DFT results

1. (100) B2MgO6Sr2 surface (C2/m), 7.9 Å thick: RPBE ionization potential 3.88 eV
2. (001) HgNa surface (Cmcm), 5.4 Å thick: GGA-PBE mean distance to the nearest neighbour 3.154 Å, distance between the film's outermost nuclei 3.343 Å, shortest distance between two atoms 3.052 Å